Compound  Symmetry  Case  Method  Remark  Calculated E_gap (HOMO-LUMO) [eV]
chalcopyrite cadmium silicon arsenide  -  Nb substituting for Cd (NbCd), 1 in 10  r2SCAN+rVV10  -  0.106
titanium tin selenide (TiSn4Se10)  P-3m1  neutral missing Sn atom (VSn) (site 1 of 2), 45-atom cell  HISS  doubtful: the cell's symmetry or starting geometry may have kept it from a lower structure  0.029